Q: What does r2SCAN+rVV10 give for monoclinic AgSeCl5 [No. 15]?
A: The Ag-site V_zz is -17.3 ×10²¹ V/m², the EFG asymmetry (Ag) is 0.35, the Se-site V_zz is -11.4 ×10²¹ V/m² and the EFG asymmetry (Se) is 0.49.

Task: estimate the r2SCAN+rVV10 result for tetragonal Ba2La4Sb3N2 [No. 139].
Answer: Ba-site V_zz -8.24 ×10²¹ V/m², EFG asymmetry (Ba) 0.00, absolute value of eQV_zz/h at the barium nucleus 47.0 MHz, highest Ba NQR frequency 23.5 MHz, La-site V_zz -25.5 ×10²¹ V/m² and EFG asymmetry (La) 0.33

Q: What does r2SCAN+U give for Na3NiSiO4(CO3) [P21/m]?
A: The C-site V_zz is 2.92 ×10²¹ V/m² and the EFG asymmetry (C) is 0.26.

Task: estimate the DFT-r2SCAN result for hexagonal LaFe3Si2 [No. 194].
Answer: La-site V_zz -5.78 ×10²¹ V/m², EFG asymmetry (La) 0.00, absolute value of eQV_zz/h at the lanthanum nucleus 28.8 MHz, highest La NQR frequency 6.17 MHz and Si-site V_zz 0.02 ×10²¹ V/m²

Q: What does r2SCAN+rVV10 give for rhombohedral AgTaCl6 [No. 148]?
A: The Ag-site V_zz is -0.28 ×10²¹ V/m², the EFG asymmetry (Ag) is 0.00, the Ta-site V_zz is 0.60 ×10²¹ V/m², the EFG asymmetry (Ta) is 0.00, the absolute value of eQV_zz/h at the tantalum nucleus is 46.4 MHz and the highest Ta NQR frequency is 9.93 MHz.

Task: estimate the r2SCAN+U+rVV10 result for monoclinic KNaCoBr4 [No. 11].
Answer: K-site V_zz -0.94 ×10²¹ V/m², EFG asymmetry (K) 0.24, absolute value of eQV_zz/h at the potassium nucleus 1.38 MHz, highest K NQR frequency 0.694 MHz, Na-site V_zz -0.41 ×10²¹ V/m² and EFG asymmetry (Na) 0.97

Task: estimate the DFT-r2SCAN result for rhombohedral Hf2Cr3Al [No. 166].
Answer: Hf-site V_zz -5.53 ×10²¹ V/m², EFG asymmetry (Hf) 0.70, absolute value of eQV_zz/h at the hafnium nucleus 450 MHz, highest Hf NQR frequency 91.5 MHz, Cr-site V_zz -1.91 ×10²¹ V/m² and EFG asymmetry (Cr) 0.59

Task: estimate the DFT-r2SCAN result for orthorhombic Ba3Sr3Ag2Zn [No. 38].
Answer: Ag-site V_zz -3.72 ×10²¹ V/m², EFG asymmetry (Ag) 0.22, Zn-site V_zz 0.58 ×10²¹ V/m², EFG asymmetry (Zn) 0.30, absolute value of eQV_zz/h at the zinc nucleus 1.72 MHz and highest Zn NQR frequency 0.508 MHz

Q: What does DFT-r2SCAN give for CuPdZr2F11 [C2/m]?
A: The Cu-site V_zz is -0.45 ×10²¹ V/m², the EFG asymmetry (Cu) is 0.10, the absolute value of eQV_zz/h at the copper nucleus is 2.41 MHz, the highest Cu NQR frequency is 1.21 MHz, the Zr-site V_zz is 8.62 ×10²¹ V/m² and the EFG asymmetry (Zr) is 0.06.

Q: What does DFT-r2SCAN give for tetragonal ordered Ga0.2Al0.8 [No. 139]?
A: The Ga-site V_zz is -2.19 ×10²¹ V/m², the EFG asymmetry (Ga) is 0.00, the absolute value of eQV_zz/h at the gallium nucleus is 9.05 MHz and the highest Ga NQR frequency is 4.53 MHz.

Q: What does r2SCAN+rVV10 give for Hf4Bi3Te [Pmmn]?
A: The Te-site V_zz is 7.58 ×10²¹ V/m² and the EFG asymmetry (Te) is 0.32.

Task: estimate the r2SCAN+U result for tetragonal CdAlCrO4 [No. 91].
Answer: Cr-site V_zz -2.66 ×10²¹ V/m², EFG asymmetry (Cr) 0.05, absolute value of eQV_zz/h at the chromium nucleus 9.65 MHz and highest Cr NQR frequency 4.83 MHz